IrTe2 (iridium ditelluride) (#5), r2SCAN structure, axes b < a < c
functional: r2SCAN + spin-orbit coupling
remark: without dispersion, so weakly bound layers or chains may lie too far apart
ρ×λ figure of merit (constant mean free path, from the isotropic average of the conductivity tensor): 37.9 ×10⁻¹⁶ Ω m²

hydrogenated amorphous silicon carbonitride (SiCN:H) with 21% H (modelled as Si46N32C26H28), one CH4 molecule, at one cell's lowest site, centred 2.19 Å from the nearest atom of the undisturbed glass, closest contact H to H 2.01 Å, at rest
functional: r2SCAN+rVV10
remark: the glass is a bond-switching model; for the intact gas, which may also react with the glass
ω_harm of the guest (13th highest mode, fixed host): 160 cm⁻¹
ω_harm of the guest (14th highest mode, fixed host): 90 cm⁻¹
ω_harm of the guest (15th highest mode, fixed host): 70 cm⁻¹

scandium aluminum nitride ScAl7N8 (#8), Mg atom occupying an Al lattice site (MgAl), an ordered alloy, on the 2a site with 4 N neighbours at a mean 1.91 Å
functional: r2SCAN with HSE06 band edges + a polaron self-interaction correction
remark: the host's gap may be too narrow; this method missed its lab check
acceptor ionization energy (-/0): 1.11 eV
Ec − ε(-/0): 4.24 eV

amorphous InGaZnO4 (cooled at 3 K/ps), O atom (neighbours Ga at 1.86 Å (which has 3 O), In at 2.12 Å (6 O), In at 2.16 Å (6 O), In at 2.37 Å (6 O); 2.91 Å from the defect) at an O vacancy (charge +1; the missing O was bonded to 1 In, 1 Ga and 2 Zn; nearest metals Ga at 1.9 Å, Zn at 2.0 Å, Zn at 2.3 Å, In at 2.5 Å and Zn at 3.0 Å)
functional: HSE06 on r2SCAN geometries
remark: a learned potential made the glass; this form is never the stable one in HSE06
s-orbital spin population in the atom's PAW sphere: 0.006 electrons
atomic p spin population (PAW sphere): 0.051 electrons

substitutional chlorine impurity (Cl_O) in amorphous In-Ga-Zn-O of composition In:Ga:Zn = 4:2:3, mean over sites
functional: hybrid DFT (HSE06)
remark: a learned potential made the glass; not checked against measurements; some of its traps are shallow in r2SCAN, and may ionise in a larger cell
Ec − ε(-/+): -0.94 eV

a-InGaZnO (In:Ga:Zn = 3:1:2), O atom (bonded to 2 In and 2 Zn; to 2 In and 1 Zn without the defect; 3.93 Å from the defect) at interstitial H (charge +1; as a hydroxyl; nearest metals Zn at 2.3 Å, Zn at 2.3 Å, In at 2.6 Å, In at 2.9 Å and In at 3.0 Å)
functional: DFT (r2SCAN)
remark: such values missed their lab check; a learned potential made the glass
NQCC C_Q for ¹⁷O: -2.51 MHz
ηQ: 0.57

4H-SiC(0001) with each outermost Si capped by one OH, O atom (bonded to C and Hf; accepting an H bond from O; one of 4 alike) of intact adsorbed Hf(OMe)4, coverage 1.02 per nm²
functional: r2SCAN ΔSCF on r2SCAN+rVV10 geometries
remark: its lab check passed, but had no case like this; an idealized termination
O 1s binding energy (referenced to the vacuum level of the adsorbate-free surface, calibrated to one measured line): 535.60 eV

titanium gallium nitride Ti2GaN (#194), r2SCAN structure
functional: DFT (PBEsol)
mean Fermi velocity vF: 4.19 ×10⁵ m/s

amorphous Ta2O5 with 4.7 OH per nm², H2O adsorbed on a full inhibitor layer of (dimethylamino)trimethylsilane (bound by SiMe3(NMe2) + H* → SiC3H9* + C2H7N; 3.9 per nm²), 1.27 nm² cell
functional: transition-state theory on HSE06-D3(BJ)//r2SCAN+rVV10
remark: r2SCAN+rVV10 missed its lab check on layers' densities and losses; one patch of a glass that a learned potential made; the slab has a lower form
Arrhenius Ea for molecular desorption at 250 °C: 0.55 eV
log10 of the rate coefficient for molecular desorption in s⁻¹ at 150 °C: 9.9
log10 of the rate coefficient for molecular desorption in s⁻¹ at 250 °C: 11.2
log10 of the rate coefficient for molecular desorption in s⁻¹ at 350 °C: 12.0
log10 of the rate coefficient for molecular desorption in s⁻¹ at 450 °C: 12.6

alpha-alumina, defect pair of a Mg atom occupying an Al lattice site and H in an interstitial position (Mg_Al–H_i), charge -1, spin 1/2, about C3 symmetry, nucleus: Al with 6 O at 1.83 to 2.02 Å, 3.65 Å from the atom with the most spin, mean of 3 alike
functional: PBEsol on HSE06 geometries
remark: this charge is never the stable one
²⁷Al quadrupolar coupling constant: 2.12 MHz
net unpaired spin inside the atomic Voronoi polyhedron: 0.002 electrons

step from cyclo[CCCH2CH2CCCH2CH]* and O* (initial state) to cyclo[CCCH2CHCCCHCH2]* and OH* (final state) on the Ir(211) facet
functional: r2SCAN+rVV10//rev-vdW-DF2
remark: the same calculation in rev-vdW-DF2 missed its lab check
activation energy relative to the separately adsorbed reactants: 1.76 eV

gaseous Nb(NtBu)Cl, name: (tert-butylimido)chloroniobium
functional: ωB97X-D3(BJ)
zero point energy (ZPE): 3.485 eV

isolated neutral Ge–I atom pair, lowest electronic state found, classical scattering by the repulsive part of the potential, by centre-of-mass energy
functional: scalar-relativistic MP2
remark: not checked against measurements
momentum transfer cross-section σmt at a collision energy of 100 eV: 4.85 Å²
momentum transfer cross-section σmt at a collision energy of 300 eV: 3.03 Å²

CoAl (Pm-3m), free-standing 1.87 nm thick (111) film, 23 atomic layers, both faces Al-terminated
functional: DFT (PBEsol)
remark: not checked against measurements
excess energy with respect to bulk at 0 K with metallic aluminum as the reference for surplus atoms: 0.148 eV per atom
0 K surface excess energy per nominal area with a metallic Al reservoir for off-stoichiometric atoms: 1.97 J/m²

HfO2 (polar orthorhombic Pca2₁) doped with Sc on 6.25% of the cation sublattice and charge-balanced by vacancies on 1.56% of O sites, (111) film at +1% biaxial strain, one quasi-random Hf30Sc2O63 cell, single domain, axis 1 the long one and 3 along the polarization as counted from fluorite
functional: DFT (r2SCAN)
remark: not checked against measurements
elastic stiffness constant C11: 338 GPa
elastic stiffness constant C22: 394 GPa
elastic stiffness constant C33: 398 GPa
elastic stiffness constant C23: 124 GPa
elastic stiffness constant C13: 93 GPa
elastic stiffness constant C12: 126 GPa

diamond cubic silicon (#227), defect pair of substitutional Ge and substitutional S (GeSi–SSi), charge 0, atom: S with 3 Si at 2.36 to 2.39 Å and 1 Ge at 2.77 Å, part of the defect
functional: PBEsol ΔSCF on r2SCAN geometries
remark: such values missed their lab check, which had only other elements; one k-point can split like atoms by about 0.3 eV; less sure, as charge may have moved towards the hole
S 2p XPS chemical shift vs. S on the Si site (q = 0): -0.08 eV

C3≡Si• dangling bond near the Al2O3/4H-SiC(0001) interface, 0.9 Å into the 4H-SiC from interface 1, the Si face, (0001), of 4H-SiC against Al2O3, total charge +1, reaction: Si-H + H on an anion → bare Si + H2
functional: hybrid DFT (HSE06)
remark: one path at one site in one model; the H2 is bound to the site; this method missed its lab check
energy of the initial state relative to the neutral dangling bond alone, H2 in the gas and a hole at the valence edge of 4H-SiC: -2.75 eV

one rhodium atom on a free-standing graphene sheet with a 21.8° tilt boundary of 5- and 7-membered carbon rings
functional: r2SCAN+rVV10
remark: this method missed its lab check
binding energy at the most stable site, relative to the free atom (positive = bound): 1.88 eV
ETS (through-sheet penetration, free atom = 0): 3.54 eV
energy change on moving one Rh atom from the bulk to its most stable site: 3.91 eV
energy of the penetration transition state referenced to bulk Rh: 9.33 eV
energy at the global minimum site vs. adatom on the pristine sheet: -0.49 eV
energy relative to an adatom on the pristine sheet at the transition state for passing through: 4.93 eV

silicon oxycarbide (amorphous, 9 at% C, 0 at% H, model formula Si42C10O64), reaction Si-C + NH3 → Si-NH2 + H-C of one molecule with one Si-C bond, at one 1.89 Å bond picked as typical, with the attacked Si bonded to 2 O and 2 C, and the leaving C to 4 Si at angles of 84°, 103° and 112° to the bond
functional: r2SCAN+rVV10
remark: this method missed its lab check on reaction energies; the glass is a bond-switching model; other bonds change too
reaction energy relative to the gas-phase molecule and the pristine glass (negative = exothermic): 0.87 eV

amorphous SiO2 with 4.1×10¹⁴ OH/cm², reaction [C5H8O2]H* + RuO4 → [C5H8O2]ORuO2(OH)* at a full inhibitor layer of pivalic acid (bound by tBuCOOH + OH* → C5H9O2* + H2O; 2.8 per nm²), less one molecule per cell,, 1.45 nm² cell
functional: optB88-vdW//r2SCAN+rVV10
remark: not checked against measurements; one patch of a glass that a learned potential made; the slab has a lower form
ETS − E(separated reactants): 0.76 eV
activation energy Ea referenced to the adsorbed state: 1.42 eV
reaction energy before product desorption, relative to the separated reactants: -1.21 eV

non-crystalline In-Zn oxide of metal composition In:Zn = 2:1, O atom (of a hydroxyl; neighbours In at 2.14 Å (which has 6 O), In at 2.17 Å (6 O); H at 0.976 Å; 0.98 Å from the defect) at interstitial H (charge -1; as a hydroxyl; nearest metals In at 2.5 Å, In at 2.8 Å, In at 2.8 Å, In at 3.1 Å and In at 3.4 Å)
functional: DFT (r2SCAN)
remark: such values missed their lab check; a learned potential made the glass; metals trap two of the electrons, and in HSE06 such forms are almost never as stable as charge +1; includes a lasting rearrangement of the glass
NQCC C_Q for ¹⁷O: -5.67 MHz
ηQ: 0.84

Al-substituted SrHfO3 perovskite (2 Al replacing Hf, 1 O vacancy, 8-f.u. cell), lowest arrangement found, stress-free, space group Amm2
functional: HSE06 on r2SCAN+rVV10 geometries
remark: not checked against measurements
calculated bandgap: 4.92 eV

Li substituted at the Ta position in non-crystalline Ta50Si20N30, mean over sites
functional: RPBE on r2SCAN geometries
remark: not checked against measurements; a learned potential made the glass; some hops end in hardly any well; only 2 sites gave a value; sites were chosen for an easy hop of the host's atom
barrier to jump into a neighbouring Ta vacancy: 0.26 eV
vacancy-mechanism activation energy referenced to Ta self-diffusion, ΔEm − Eb with Eb positive for attraction: -1.39 eV

antipolar orthorhombic (Pbca) Hf0.5Zr0.5O2 with Ge on 9.38% of the cation sites, stress-free, one quasi-random Zr15Hf14Ge3O64 cell
functional: DFT (LDA)
remark: not checked against measurements
relative energy with respect to the ferroelectric Pca2_1 phase: 27.5 meV per formula unit

gaseous WO2Br2⁻, doublet, anion of: dibromodioxotungsten
functional: ωB97X-D3(BJ)
W partial atomic charge (Hirshfeld): 0.47 e
Hirshfeld charge on each O atom: -0.42 e
Hirshfeld charge on each Br atom: -0.31 e
Hirshfeld spin density on W: 0.79
Hirshfeld spin population per O atom: 0.02
Hirshfeld spin population per Br atom: 0.09

Hf0.5Zr0.5O2:Ti (Pca2₁, Ti on 6.25% of cation sites), clamped to the polar phase's (001) plane at -3% biaxial strain, in its own lowest orientation, one quasi-random Hf15Zr15Ti2O64 cell
functional: DFT (LDA)
remark: not checked against measurements
ΔE vs. polar Pca21 film: -64.0 meV per formula unit

RuCl(CO)3⁺ formation from gas-phase RuCl2(CO)3 (e⁻ + RuCl2(CO)3 → RuCl(CO)3⁺ + Cl + 2e⁻)
functional: r2SCAN-D4//ωB97X-D3(BJ)
remark: not checked against measurements
Eth (thermochemical, 0 K): 11.13 eV

c-[CH(SiI2)CHCHCHCH] adsorbed on TaSi2(10-12) with Si termination
functional: rev-vdW-DF2
remark: some starts fell apart, so it may be short-lived
closest Si(ads)–Ta(surf) contact: 2.64 Å
nearest-neighbour distance from adsorbate Si to surface Si: 2.86 Å
closest I(ads)–Ta(surf) contact: 3.05 Å
closest I(ads)–Si(surf) contact: 3.07 Å
closest C(ads)–Si(surf) contact: 1.94 Å
closest C(ads)–Ta(surf) contact: 2.77 Å

surface dissociation step CH3N(C)CH2CH2NCH2* + * → CH3N(C)CH2CH2NCH* + H* on Al/Ni-terminated NiAl(110)
functional: RPBE//rev-vdW-DF2
remark: not checked against measurements
reaction energy with each species adsorbed separately: 0.03 eV

amorphous In-Ga-Zn oxide (In:Ga:Zn = 5:1:6), 10 non-hydroxyl O atoms (those within 4 Å of the defect) at interstitial H (charge -1; as a hydroxyl; nearest metals Zn at 2.4 Å, Ga at 2.5 Å, Zn at 2.6 Å, In at 2.8 Å and In at 3.0 Å)
functional: DFT (r2SCAN)
remark: not checked against measurements; a learned potential made the glass; it may ionize in a larger cell; metals trap two of the electrons, and in HSE06 such forms are almost never as stable as charge +1; without the cell's charged background, about 0.2 eV higher per unit of positive charge
average initial-state O 1s core-level binding energy shift relative to the same atoms in the defect-free structure: -0.10 eV

amorphous Ga2O3, O atom (bonded to 4 Ga at 1.97 to 2.24 Å), defect-free, quenched sample 2
functional: DFT (r2SCAN)
remark: such values missed their lab check; a learned potential made the glass
NQCC C_Q for ¹⁷O: 2.99 MHz
ηQ: 0.62

wurtzite AlN (P63mc), Ge on Al's site, charge -1, no free-carrier scattering, averaged over directions
functional: PBEsol (partly with r2SCAN force constants) + T-matrix and Boltzmann transport
remark: the same calculation in r2SCAN missed its lab check on dopants that give free carriers; the defect's scattering is probably a little low
defect concentration for a 10% reduction in lattice thermal conductivity at 300 K: 2e+18 cm^-3
defect concentration for a 50% reduction in lattice thermal conductivity at 300 K: 3.4e+19 cm^-3